Computed values

When one impact of a neutral 25 eV Ar atom on hydroxylated monoclinic HfO₂(001), 7.6 bridging OH groups per square nanometre (incident along the normal, aimed at a point 0.1 Å from the highest Hf atom, on a line that passes 1.83 Å from O at the top and 1.78 Å from O 0.3 Å below the top, slab at 0 K) is calculated with r2SCAN molecular dynamics (remark: one trajectory, not a mean), the peak recoil kinetic energy of any single H atom in the slab is 0.25 eV.